FeSi-type OsSi(001) surface (P2$_1$3), 9.5-Å-thick slab
functional: revPBE
workfunction: 4.68 eV

Cd$_3$Be$_3$S$_5$Se (P3m1), neutral missing S atom (VS) (site 3 of 5), pure-element reservoirs, 36-atom supercell
functional: PET-OMat-S (machine-learned potential)
E$_f$: 4.09 eV

Ba$_4$F$_4$ICl$_3$ (I4mm)
functional: DFT (PBE)
remark: doubtful: it includes the strain energy of another functional's geometry
ΔH$_{mix}$ relative to BaFI (P4/nmm) and BaFCl (P4/nmm): 25.69 meV per atom

Mo6PtAl (Pm-3), neutral Pt vacancy, 32-atom cell, from the pure elements
functional: DFT (PBE)
E$_f$: 4.17 eV

ordered Ta$_{0.5}$Nb$_{0.5}$C (P$\bar{6}$m2)
functional: DFT (PBEsol)
mean atomic volume: 12.9 Å³ per atom

Zn$_3$Si$_2$GeN$_6$(10$\bar{1}$0) surface (P31m), 14.0-Å-thick slab
functional: DFT (PBE)
surface energy γ: 0.99 J/m2

AlIn$_2$GaTe$_3$Se (Immm)
functional: LAK
remark: doubtful: it includes the strain energy of another functional's geometry
heat of formation: -0.21 eV atom⁻¹

TaNbW2 (P2/m), Zr substituting for Nb, 25% Zr
functional: DFT (PBEsol)
mean density of states in a window of roughly ±0.4 eV centred on E$_F$: 0.799 states/eV per atom

Ti$_4$Pt$_4$Ge$_3$Si (Amm2)
functional: DFT (PBEsol)
cell length a: 4.167 Å
b lattice parameter: 8.338 Å
cell parameter along the c axis: 11.79 Å

CoNiSi$_4$ (P4/mmm), Fe dopant on a Co site (FeCo), substituted fraction x = 1/4
functional: AM05
remark: doubtful: it includes the strain energy of another functional's geometry
substitution energy: 0.38 eV

FePtNi(11$\bar{2}$0) surface (P3m1), 4.0-Å-thick slab
functional: DFT (r2SCAN)
net magnetic moment μ: 1.50 μB/atom

Lu$_2$NbVO$_8$ (I$\bar{4}$)
functional: PBEsol+U
calculated largest energy gap near the Fermi level: 3.012 eV
calculated gap between the highest occupied and lowest unoccupied levels: 3.012 eV

TiTa$_2$Ru$_3$ (P4/mmm)
functional: PET-OMat-S (machine-learned potential)
bulk modulus B$_0$: 233 GPa

HfZr$_2$Ti$_2$N$_5$ (Cm), B dopant on a N site (BN) (next to 1 Hf, 1 Ti and 4 Zr), substituted fraction x = 1/15
functional: DFT (PBE)
remark: doubtful: it includes the strain energy of another functional's geometry
substitution energy: 2.56 eV

rock-salt InP(110) surface, 7.7-Å-thick slab
functional: rSCAN
mean density of states in a window of roughly ±0.2 eV centred on E$_F$: 0.277 states/eV per atom

hcp Ag (P6$_3$/mmc)
functional: DFT (PBEsol)
mean density of states in a window of roughly ±0.2 eV centred on E$_F$: 0.290 states/eV per atom
average electron speed at the Fermi level: 12.89 10⁵ m/s

AlInO$_3$ (R3c), neutral missing In atom (VIn), pure-element reservoirs, 40-atom supercell
functional: DFT (r2SCAN)
E$_f$: 8.59 eV

MoRe$_3$S$_4$Te$_4$ (R3m), Bi dopant on a Te site (BiTe) (next to 3 Re), substituted fraction x = 1/8
functional: PET-OMAD-S (machine-learned potential)
substitution energy: 0.67 eV

AlIn$_2$GaO$_6$ (R3)
functional: DFT (PBEsol)
ρ$_{calc}$: 6.454 g/cc
mean distance to the closest neighbouring atom: 1.976 Å
cell length a: 5.232 Å
cell parameter along the c axis: 13.75 Å
average distance from In to its 6 nearest neighbors: 2.180 Å
average distance from Al to its 6 nearest neighbors: 1.949 Å

Cr$_2$CoNiSb$_2$ (R3m), neutral antisite Co on the Cr sublattice (CoCr) (next to 1 Co and 3 Ni), calculated in a cell of 24 atoms
functional: DFT (PBEsol)
avg. 1NN radial relaxation around the defect (+ outward, − inward): -0.052 Å
maximum host-atom displacement: 0.062 Å

trigonal Cd3SSeTe(11-20) slab (P3m1, trigonal), 8.8-Å-thick slab
functional: DFT (PBE)
electron affinity χ: 4.25 eV

AgSb2AlTe5 (P3m1)
functional: DFT (LDA)
mean density of states in a window of roughly ±0.4 eV centred on E$_F$: 0.261 states/eV per atom

ordered GaSe$_{0.5}$S$_{0.5}$ (P3m1), two-dimensional (2D) nanosheet, N = 3 layers
functional: DFT (LDA)
cleavage energy: 0.16 J/m2

SnPb$_2$CGe$_2$ (C2)
functional: DFT (LDA)
remark: doubtful: it includes the strain energy of another functional's geometry
ΔH$_{mix}$ relative to Sn$_3$CGe$_2$ (I$\bar{4}$m2) and Pb$_3$CGe$_2$ (I$\bar{4}$m2): -3.622 meV per atom

cubic AlF$_3$, neutral missing Al atom (VAl), 32-atom cell, Al-rich growth conditions
functional: DFT (PBE)
E$_f$: 17.55 eV

WHfS$_2$Te$_2$ (P3m1), Sb dopant on a Te site (SbTe) (next to 3 W), substituted fraction x = 1/8
functional: DFT (r2SCAN)
mean density of states in a window of roughly ±0.4 eV centred on E$_F$: 0.460 states/eV per atom

ordered W$_{0.5}$Mo$_{0.5}$Si$_2$(110) surface (Cmme), 5.9-Å-thick slab
functional: rev-vdW-DF2
remark: doubtful: it includes the strain energy of another functional's geometry
surface energy γ: 2.60 J/m2

KTiSe2 (R3m), (11-20) surface, 7.5 Å film
functional: DFT (PBEsol)
remark: doubtful
workfunction: 2.31 eV

AlB2-type ZrB2 (P6/mmm), neutral B vacancy, 24-atom cell
functional: DFT (r2SCAN)
mean density of states in a window of roughly ±0.4 eV centred on E$_F$: 0.250 states/eV per atom

Nb$_3$S$_4$ (P6$_3$/m), neutral missing S atom (VS) (6-fold site), 28-atom cell, Nb-rich growth conditions
functional: DFT (LDA)
remark: doubtful: it includes the strain energy of another functional's geometry
E$_f$: 1.63 eV

Ga2Al3B3N8 (Pm)
functional: PET-OMAD-S (machine-learned potential)
Hill shear modulus: 140.1 GPa
VRH-averaged elastic modulus E: 350.7 GPa
VRH Poisson's ratio: 0.252
H$_V$ (empirical estimate): 21.15 GPa
longitudinal acoustic velocity (polycrystalline average): 9.929 km s⁻¹
aggregate shear-wave velocity V$_S$: 5.718 km s⁻¹

B$_4$Sb$_3$As (P$\bar{4}$3m)
functional: AM05
heat of formation: 0.31 eV atom⁻¹